Formula  Case  Theory  Remark  Result
wet chemical oxidation of the In-As bond in InAs (cluster model In(OH)2(H2O)-AsH2) by aqueous Cl2  explicit solvation by 3 extra waters, 1 molar etchant, oxidation in more than one elementary step  PBE0-D3(BJ)/SMD//B3LYP-D4  this method missed its lab check; includes the metal's uptake of water; the metal may hold too few waters  Gibbs energy of the first intermediate relative to the separated reactants (with the bond whole and a new group other than water on the metal after the oxidant has split, 25 °C) -246.4 kJ/mol; Gibbs energy of the second intermediate relative to the separated reactants (with the bond whole and a new group other than water on the metal after the oxidant has split, 25 °C) -242.1 kJ/mol
the aqueous cleavage of the Zr-O bond of Zr(OH)3-OZr(OH)3 (a cluster model of ZrO2) by HF with H3O⁺  3 further explicit waters, etchant at 1 mol/L, its parts already together, a path on which the metal first binds the new group  LC-ωPBE-D3(BJ)/SMD//B3LYP-D4  this method missed its lab check; includes the metal's uptake of water; the metal may hold too few waters; forms with a further bridge, which can be much lower, were left out  Gibbs free energy at 25 °C of intermediate Int1 (after the metal binds a new ligand other than water, before bond cleavage) referenced to the infinitely separated reactants -168.3 kJ/mol; ΔG(TS2, 2 H transfers) vs. separated reactants at 25 °C -130.9 kJ/mol; relative free energy of the bond-intact second intermediate bearing a new non-aqua ligand on the metal (25 °C, sum of isolated reactants set to zero) -175.8 kJ/mol; Gibbs free energy of TS3 (Zr-O bond cleavage) relative to the separated reactants at 25 °C -126.4 kJ/mol
the aqueous oxidation of the Ge-Si bond of Ge(SiH3)(OH)2-SiH3 (a cluster model of SiGe) by H2O2  6 further explicit waters, etchant at 1 mol/L, multistep oxidation  r²SCAN-D4/SMD//B3LYP-D4  this method missed its lab check  Gibbs free energy of the first intermediate (bond intact) relative to the separated reactants at 25 °C 65.1 kJ/mol; second-intermediate Gibbs free energy relative to the reactant asymptote, bond whole, 25 °C 41.8 kJ/mol; Gibbs energy of the third intermediate relative to the separated reactants, with the bond broken and nothing in its place, 25 °C 32.8 kJ/mol; Gibbs energy of the fourth transition state relative to the separated reactants (Ge-O forms, O-O breaks and 2 H transfers, 25 °C) 49.3 kJ/mol